Simulation summary

r2SCAN+rVV10 run on RbGe3As3 (Pnma) finished: magnetic moment = 0.00 μB per atom
r2SCAN+rVV10 with independent particles and r2SCAN+rVV10's gap, at long wavelengths run on KSbSn (P63mc, #186) finished: long-wave birefringence by independent particles = 0.488, long-wave refractive index by independent particles = 3.29
the Wannier-Mott model (on r2SCAN's masses and permittivity) run on kesterite copper cadmium germanium sulfide finished: radius of the exciton by the Wannier-Mott model = 44.4 Å, binding energy of the exciton by the Wannier-Mott model = 0.019 eV
PBEsol run on HLaRuSi (P4/nmm, #129) finished: phonon-limited resistivity at 300 K along the best direction = 47.56 μΩ cm, ratio of the highest to the lowest resistivity by direction = 1.07, phonon-limited resistivity at 77 K by Ziman's formula = 7.57 μΩ cm, rise of the phonon-limited resistivity with temperature at 300 K = 0.39 % per K, Drude lifetime of the electrons at 300 K = 15.7 fs, plasma energy in PBEsol = 2.53 eV
r2SCAN run on AcSe2Tl (I41/amd, #141) finished: electronic permittivity = 7.22, lowest optical vibration at Γ = 28 cm⁻¹, top vibration frequency = 176 cm⁻¹
HSE06 with spin-orbit coupling run on Ge2TeSe (R3m) finished: excess of the least direct gap over the band gap by HSE06 with spin-orbit coupling = 0.50 eV, narrowing of HSE06's band gap by spin-orbit coupling = 0.04 eV
HSE06 run on S3SeV (P-1, #2) finished: computed least direct gap = 2.19 eV
r2SCAN run on Ba2GaO6Sb (Fm-3m, #225) finished: electronic permittivity by r2SCAN = 4.55